Computed values

Crystal  Symmetry  System  Functional  Remark  ΔEf [eV]
Ga5InSr5  P-6m2, #187  neutral Sr_i, 33 atoms per supercell, pure elements as reference  DFT-LDA  doubtful: it includes the strain energy of another functional's geometry  1.64